DFT results

Task: estimate the LAK result for β-tridymite SiO2 (P63/mmc) (+2.4% uniaxial strain along [11-20]) (remark: doubtful).
Answer: hole mass (harmonic mean over directions) 1.587 m_e

Q: What does LDA give for an atomically thin sheet of CaCl2 (calcium chloride) (-1.5% uniaxial strain in its plane, at right angles to a shortest lattice vector) (remark: doubtful)?
A: The hole mass (harmonic mean over directions) is 2.918 m_e.

Task: estimate the LDA result for tetragonal Pb2ZnO3 (lead zinc oxide) (P4mm).
Answer: hole mass (harmonic mean over directions) 1.296 m_e

Q: What does PBE give for orthorhombic Ta2O5 (tantalum oxide) (Pmmn) (-2.25% uniaxial strain along [010])?
A: The hole mass (harmonic mean over directions) is 2.388 m_e, the energy relative to the unstrained cell is 5.272 meV/atom and the uniaxial stress, positive in tension is -5.284 GPa.

Task: estimate the PBEsol result for Cs2SiF6 (Fm-3m) (at 5 GPa) (remark: doubtful).
Answer: hole mass (harmonic mean over directions) 4.646 m_e

Q: What does PBE give for rutile SnO2 (+3% uniaxial strain along [001], other dimensions held) (remark: doubtful: the gap is so narrow that the bands may be inverted)?
A: The hole mass (harmonic mean over directions) is 1.473 m_e.

Q: What does PBE give for cubic Ba2ZrSnO6 (barium zirconium tin oxide) (Fm-3m) (+1.5% uniaxial strain along [111], other dimensions held) (remark: doubtful)?
A: The hole mass (harmonic mean over directions) is 1.242 m_e.

Task: estimate the PBE result for trigonal YScAlN3 (yttrium scandium aluminum nitride) (P3m1) (remark: doubtful: the gap is so narrow that the bands may be inverted).
Answer: hole mass (harmonic mean over directions) 0.427 m_e

Task: estimate the PBE result for tetragonal WO3 (P4/ncc) (-1.5% biaxial strain in the (100) plane) (remark: doubtful).
Answer: hole mass (harmonic mean over directions) 1.832 m_e

Q: What does r2SCAN give for SrMgS2 (P4/mmm) (on the lattice of SrMgSe2)?
A: The hole mass (harmonic mean over directions) is 0.535 m_e.

Q: What does PBEsol give for trigonal Cd1 Mg1 S1 Se1 (P3m1) (at 4 GPa)?
A: The hole mass (harmonic mean over directions) is 0.371 m_e.

Q: What does rev-vdW-DF2 give for beta-SiBr4 (+1.5% biaxial strain in the (100) plane, other dimensions held)?
A: The hole mass (harmonic mean over directions) is 2.319 m_e, the energy relative to the unstrained cell is 0.115 meV/atom and the mean in-plane stress, positive in tension is 0.254 GPa.

Q: What does PBE give for rhombohedral Li2NbBiO6 (lithium niobium bismuth oxide) (R3) (+2% uniaxial strain along [0001])?
A: The hole mass (harmonic mean over directions) is 1.946 m_e, the energy relative to the unstrained cell is 1.331 meV/atom and the uniaxial stress, positive in tension is 1.685 GPa.

Q: What does PBE give for orthorhombic Pb2BiNbO6 (lead bismuth niobium oxide) (Pmm2) (remark: doubtful)?
A: The hole mass (harmonic mean over directions) is 1.460 m_e.

Task: estimate the PBEsol result for cubic Cl1 Cu4 N1 (P-43m) (remark: doubtful).
Answer: hole mass (harmonic mean over directions) 1.164 m_e

Q: What does PBE+D3(BJ) give for tetragonal CuGa5S8 (copper gallium sulfide) (P-42m)?
A: The hole mass (harmonic mean over directions) is 1.287 m_e.

Task: estimate the LDA result for Sn2PtS5Se (P3m1) (-0.5% uniaxial strain along [0001]) (remark: doubtful).
Answer: hole mass (harmonic mean over directions) 0.961 m_e

Q: What does GLLB-SC give for monoclinic InGaO3 (indium gallium oxide) (Cm) (+3% uniaxial strain along [010])?
A: The hole mass (harmonic mean over directions) is 1.824 m_e.

Task: estimate the LDA result for orthorhombic RbVCrO6 (rubidium vanadium chromium oxide) (Imma) (at 4 GPa).
Answer: hole mass (harmonic mean over directions) 0.839 m_e

Q: What does LDA give for CuAlCl4 (P2/m) (remark: doubtful)?
A: The hole mass (harmonic mean over directions) is 4.341 m_e.

Task: estimate the PBE result for orthorhombic ordered Sn0.75Si0.25O2 (Cmmm) (at 10 GPa).
Answer: hole mass (harmonic mean over directions) 1.508 m_e

Q: What does PBE give for rhombohedral ordered PbS0.5Se0.5 (R3m)?
A: The hole mass (harmonic mean over directions) is 0.616 m_e.

Task: estimate the r2SCAN result for zinc-blende InP (F-43m).
Answer: hole mass (harmonic mean over directions) 0.167 m_e
Experimentally, it has a hole mass of 0.4 m_e (averaged).

Task: estimate the r2SCAN result for rock-salt PbSe (Fm-3m) (-0.8% biaxial strain in the (001) plane).
Answer: hole mass (harmonic mean over directions) 0.129 m_e, energy relative to the unstrained cell 1.737 meV/atom and mean in-plane stress, positive in tension -1.164 GPa
Measurements on unstrained PbSe (Fm-3m) find a hole mass of 0.34 m_e (weighted average).